First-principles data

Calculations on interstitial Te in Mg3CdTe4 (space group P-43m) with r2SCAN+rVV10 with HSE06 band edges yield a (+2/0) CTL above the VBM of 0.57 eV, a (+2/0) CTL below the CBM of 2.19 eV, a (0/-2) CTL above the VBM of 2.53 eV and a (0/-2) CTL below the CBM of 0.22 eV.
With HSE06, we obtain for Mn_{Si} in SiSe2 (space group I4/mcm, tetragonal) a (0/-1) CTL above the VBM of 0.79 eV, a (0/-1) CTL below the CBM of 1.71 eV, a (-1/-2) CTL above the VBM of 2.19 eV and a (-1/-2) CTL below the CBM of 0.31 eV.